Calculated properties

* Zr2IrCu in P21/m: DFT (r2SCAN) bulk elastic modulus 152 GPa
* Fe<sub>3</sub>Ni<sub>4</sub>Ga in I4/mmm: DFT (r2SCAN) bulk elastic modulus 187 GPa
* Y<sub>2</sub>NiAu in P2<sub>1</sub>/m: DFT (r2SCAN) bulk elastic modulus 86 GPa
* CaY<sub>2</sub>MoO<sub>6</sub> in P1: r2SCAN+U bulk elastic modulus 140 GPa